Simulation summary

With DFT-LDA, we obtain for tetragonal Hf₄N₅Ti (I4/mmm) (+0.5% biaxial strain in the (001) plane) a density of states within about 0.2 eV of the Fermi level of 0.351 states/eV per atom, an energy relative to the unstrained cell of 1.396 meV/atom and a mean in-plane stress, positive in tension of 3.700 GPa. Calculations on trigonal SnTe₆Zr₂ (P-3m1) with DFT-LDA yield a density of states within about 0.2 eV of the Fermi level of 0.378 states/eV per atom. Calculations on MoReS3Se (P3m1) (-1% biaxial strain in the (0001) plane) with GGA-PBE yield a density of states within about 0.2 eV of the Fermi level of 0.361 states/eV per atom. Calculations on orthorhombic Si₃Sn (Pmma) (+4.5% uniaxial strain along [010], other dimensions held) with WC (remark: doubtful: the k-mesh, or the interpolation on it, may be too coarse) yield a density of states within about 0.2 eV of the Fermi level of 0.176 states/eV per atom. Calculations on rhombohedral CNNbZr (R3m) with LAK yield a density of states within about 0.2 eV of the Fermi level of 0.349 states/eV per atom and a mean Fermi velocity of 6.314 10⁵ m/s. With GGA-PBE, we obtain for WC-type niobium mononitride (-2.4% biaxial strain in the (0001) plane, other dimensions held) a density of states within about 0.2 eV of the Fermi level of 0.104 states/eV per atom, an energy relative to the unstrained cell of 32.74 meV/atom and a mean in-plane stress, positive in tension of -20.78 GPa. Calculations on rhombohedral Al₄C₂Sn (R3m) (at 8 GPa) with PBE+D3(BJ) yield a density of states within about 0.2 eV of the Fermi level of 0.229 states/eV per atom. With DFT-LDA, we obtain for orthorhombic AlCuNb₂ (Pmmm) (+1% biaxial strain in the (001) plane, other dimensions held) a density of states within about 0.2 eV of the Fermi level of 0.687 states/eV per atom. With GGA-PBEsol, we obtain for tetragonal N₂TiZr (P4/mmm) (-1.5% uniaxial strain along [001]) a density of states within about 0.2 eV of the Fermi level of 0.392 states/eV per atom, a mean Fermi velocity of 7.749 10⁵ m/s, an energy relative to the unstrained cell of 4.907 meV/atom and a uniaxial stress, positive in tension of -9.560 GPa. With GGA-PBEsol, we obtain for hexagonal PtSbSr (P-6m2) (-0.75% biaxial strain in the (0001) plane) a density of states within about 0.2 eV of the Fermi level of 0.481 states/eV per atom, a mean Fermi velocity of 6.259 10⁵ m/s, an energy relative to the unstrained cell of 1.887 meV/atom and a mean in-plane stress, positive in tension of -1.608 GPa. With GGA-PBE, we obtain for hexagonal close-packed rhenium (+1.6% uniaxial strain along [1-100]) a density of states within about 0.2 eV of the Fermi level of 0.849 states/eV per atom, an energy relative to the unstrained cell of 5.077 meV/atom and a uniaxial stress, positive in tension of 7.130 GPa. With GFN1-xTB (tight binding), we obtain for monoclinic MoNbSe₄ (Cm) a density of states within about 0.2 eV of the Fermi level of 0.715 states/eV per atom.